Computed values

At the r2SCAN level, Pu₂TlLiS₄ (space group Cmcm) shows a ΔE to next VB (same spin) of 0.00 eV.
At the r2SCAN level, TcLi₂O₃ (space group C2/c) shows a ΔE to next VB (same spin) of 0.00 eV.
According to r2SCAN+rVV10, C₅H₉GdN₂O₈ (space group C222₁) has a ΔE to next VB (same spin) of 0.01 eV.
According to r2SCAN+U+rVV10, MnRbBr₂Cl (space group R3̄m) has a ΔE to next VB (same spin) of 0.00 eV.
At the r2SCAN+rVV10 level, PuPbRb₂Se₄ (space group P2/m) shows a ΔE to next VB (same spin) of 0.32 eV.
According to r2SCAN+U+rVV10, MnCa₂Br₆ (space group P3̄1m) has a ΔE to next VB (same spin) of 0.00 eV.
At the r2SCAN+U level, MgCeRbCl₆ (space group P3̄1c) shows a ΔE to next VB (same spin) of 0.00 eV and a splitting between the highest spin-up and highest spin-down valence states of 2.18 eV.
According to r2SCAN+rVV10, MgGdCsS₃ (space group Cmcm) has a ΔE to next VB (same spin) of 0.00 eV.
At the r2SCAN+U level, FeScO3 (space group P63cm) shows a ΔE to next VB (same spin) of 0.00 eV.
At the r2SCAN+rVV10 level, Rb2TlNpS4 (space group P2/m) shows a ΔE to next VB (same spin) of 0.04 eV.
At the r2SCAN level, GaPdAgF₆ (space group P4₂nm) shows a ΔE to next VB (same spin) of 0.00 eV.
According to r2SCAN, CmAlH6 (space group R-3m) has a ΔE to next VB (same spin) of 0.06 eV.
According to r2SCAN+rVV10, Rb2Rh2USe6 (space group C2/m) has a ΔE to next VB (same spin) of 0.02 eV.
According to r2SCAN+rVV10, Cs2MnTiS4 (space group Fddd) has a ΔE to next VB (same spin) of 0.11 eV.
According to r2SCAN+U, Cr₂Y₂O₇ (space group C2/m) has a ΔE to next VB (same spin) of 0.01 eV.
At the r2SCAN level, OsNa₅O₆ (space group C2/m) shows a ΔE to next VB (same spin) of 1.25 eV.
At the r2SCAN+U level, VMgF₅ (space group P2₁/c) shows a ΔE to next VB (same spin) of 0.00 eV.
At the r2SCAN+rVV10 level, NpNd₂Tl₃S₆ (space group C2/m) shows a ΔE to next VB (same spin) of 0.00 eV.
At the r2SCAN+U level, Ti₄CrLaBa₄O₁₅ (space group Cmmm) shows a ΔE to next VB (same spin) of 0.00 eV.
According to r2SCAN+U, Sr2Co(SeO3)3 (space group P-1) has a ΔE to next VB (same spin) of 0.06 eV.
At the r2SCAN+rVV10 level, Pd2N2F3 (space group C2/m) shows a ΔE to next VB (same spin) of 0.44 eV.
According to r2SCAN+U, MnBiCa₂O₆ (space group P2₁/m) has a ΔE to next VB (same spin) of 0.21 eV.
At the r2SCAN+U level, Mo₂CaO₄ (space group Cmcm) shows a ΔE to next VB (same spin) of 0.04 eV.
At the r2SCAN level, CrIn₂YS₆ (space group R3) shows a ΔE to next VB (same spin) of 0.01 eV.